Calculations on Ba2NiAuAs2 [P-6m2] with PBEsol yield an elastic modulus C33 of 88.54 GPa, an elastic modulus C44 of 29.44 GPa, an orientationally averaged unscreened plasma frequency of 3.024 eV, a Drude plasma frequency for light polarized in the basal plane of 3.697 eV, a directionally averaged resistivity–mean free path product of 30.19 10⁻¹⁶ Ω m² and a basal-plane ρλ of 20.61 10⁻¹⁶ Ω m². With PBEsol, we obtain for Ba3Au2Cd2As4 [P-3m1] a heat of formation of -0.81 eV/atom.